First-principles data

Compound & Symmetry & Case & Theory & Remark & Result & observed \\
\hline
FeIn$_{7}$Se$_{8}$ & #8 & distant pair & LDA & doubtful: the moment doesn't fit the electron count, so bands are partly filled on this k-mesh & net spin moment of the cell 7.56 μB; largest spin moment on one atom 2.999 μB & - \\
Fe2Pd7 & Fmmm & (010) surface, 11.3 Å film & HSE & - & density of states within about 0.2 eV of the Fermi level 0.336 states/eV per atom; spin polarisation near the Fermi level -36.07 %; largest spin moment on one atom 3.828 μB & - \\
TeOF$_{2}$ & #29 & O-site N, 25% N doping & B3LYP & - & calculated gap between filled and empty levels 2.170 eV; net spin moment of the cell 1 μB; largest spin moment on one atom 0.616 μB & - \\
Sn2TiS4TeSe & Cm & - & LDA & doubtful: it includes the strain energy of another functional's geometry & formation energy -0.6 eV per atom & - \\
NiAs-type AlAs & #194 & Al-site Sn, 1/18 substitution & optB86b-vdW & doubtful: it includes the strain energy of another functional's geometry & substitution energy 1.0 eV & - \\
AgPdY$_{2}$(110) & #123 & film thickness 19.8 Å & HISS & doubtful: it includes the strain energy of another functional's geometry & surface energy 1.0 J/m² & - \\
Ni$_{2}$HfSi$_{2}$ & #139 & Hf-site Ag, 1/5 substitution & SevenNet-l3i5 (machine-learned potential) & - & substitution energy 2.6 eV & - \\
AlMn & #221 & - & optB86b-vdW & doubtful: the result may owe much to the strain of another method's geometry & largest spin moment on one atom 1.998 μB & AlMn (τ, P4/mmm): ordered moment = 1.94 μB (for Mn) \\
GaIr$_{4}$Sc$_{5}$ & #123 & neutral Sc on the Ir site (site 1 of 2), 40-atom supercell & r²SCAN & doubtful: the moment doesn't fit the electron count, so bands are partly filled on this k-mesh & net spin moment of the cell 0.891 μB; largest spin moment on one atom 0.280 μB & - \\
Al$_{2}$Zr$_{3}$ & #136 & Zr-site Ti (site 2 of 3), 1/24 substitution & GGA-PBEsol & - & substitution energy 0.4 eV & - \\
AuGeTe$_{4}$ & - & (100)-oriented film, thickness: approx. 10 Å, indexing: ordered cell, substitution: Se for outermost Te & HSEsol+SOC & - & work function 5.7 eV & - \\
Gd$_{2}$B$_{3}$C$_{2}$(010) & #65 & film thickness 13.6 Å & GGA-PBEsol & - & mean distance to the nearest neighbour 1.760 Å; distance between the film's outermost nuclei 12.53 Å; shortest distance between two atoms 1.419 Å & - \\
Ir3CoSi2 & Pmc21 & - & HSE & - & density of states within about 0.4 eV of the Fermi level 0.334 states/eV per atom; spin polarisation near the Fermi level 23.09 %; largest spin moment on one atom 1.547 μB & - \\
Cu$_{4}$Ag$_{2}$Ni & #160 & - & GGA-PBEsol & - & formation energy 0.1 eV per atom & - \\
Zn$_{5}$MnHf$_{6}$(001) & #71 & film thickness 6.8 Å & GGA-PBEsol & - & surface energy 1.9 J/m² & - \\
Ta2Nb2Se3S3 & Pm & - & LAK & doubtful: it includes the strain energy of another functional's geometry & formation energy -1.0 eV per atom & - \\
PdEuP(11$\bar{2}$0) & #194 & film thickness 4.1 Å & r²SCAN & doubtful & density of states within about 0.2 eV of the Fermi level 1.500 states/eV per atom & - \\
ordered SnS$_{0.25}$Se$_{1.75}$ & #8 & free-standing 2D crystal, 2-layer stack & PET-OMat-S+D3(BJ) (machine-learned potential) & - & cleavage energy 0.4 J/m² & - \\
Hf$_{2}$CsBr$_{9}$ & #13 & Br-site Te (site 2 of 5), 1/36 substitution & r²SCAN & - & net spin moment of the cell 1 μB; largest spin moment on one atom 0.534 μB & - \\
Sr5SSe4 & I4/mmm & neutral Se vacancy (site 2 of 2), 30-atom cell & GGA-PBEsol & doubtful & net spin moment of the cell 0.256 μB; largest spin moment on one atom 0.009 μB & - \\
Al$_{6}$NiRu$_{5}$ & #123 & Ru-site Au (site 2 of 3), 1/20 substitution & r²SCAN+rVV10+SOC & - & density of states within about 0.4 eV of the Fermi level 0.557 states/eV per atom & - \\
GaAuCa$_{2}$ & #123 & neutral Au on the Ca site, 32-atom supercell & GGA-PBEsol & - & density of states within about 0.4 eV of the Fermi level 0.519 states/eV per atom & - \\
ordered MoS$_{0.5}$Te$_{1.5}$ & #156 & neutral O interstitial defect, pure-element reservoirs, 24-atom supercell & MS-B86bl & doubtful: it includes the strain energy of another functional's geometry & formation energy 0.8 eV & - \\
Al$_{3}$Ru$_{4}$W & #139 & Al-site Ga (site 1 of 2), 1/12 substitution & SOGGA & - & density of states within about 0.4 eV of the Fermi level 0.385 states/eV per atom & - \\
InAu$_{3}$Sc$_{2}$ & #164 & neutral Au vacancy (next to 6 Au, 3 In and 5 Sc), 36-atom supercell & GGA-PBEsol & - & density of states within about 0.4 eV of the Fermi level 0.534 states/eV per atom & - \\
Zn$_{7}$PdCa$_{2}$ & #115 & neutral Pd on the Zn site (site 1 of 5), pure-element reservoirs, 30-atom supercell & r²SCAN & - & formation energy -0.7 eV & - \\
TiMnGaC & P63mc & (10-10) surface, 12.8 Å film & GGA-PBEsol & - & surface energy 2.7 J/m² & - \\
MgCd5Te6 & R3 & neutral Te vacancy (site 1 of 4), 24-atom cell, from the pure elements & r²SCAN+D3(BJ) & - & formation energy 3.0 eV & - \\
InGaSe2 & P3m1 & sheet, 3 layers & r²SCAN+D3(BJ) & - & calculated smallest direct gap 1.326 eV & - \\
AgSc$_{3}$Mg$_{4}$(110) & #123 & film thickness 9.8 Å & r²SCAN+SOC & - & density of states within about 0.2 eV of the Fermi level 0.963 states/eV per atom & - \\
HfBaS$_{3}$(10$\bar{1}$0) & #167 & film thickness 4.1 Å & HSE & - & calculated smallest direct gap 3.663 eV & - \\
Nb$_{2}$Ba$_{3}$S$_{7}$ & #139 & Nb-site Sb, 1/4 substitution & GGA-PBEsol & - & density of states within about 0.4 eV of the Fermi level 0.297 states/eV per atom & - \\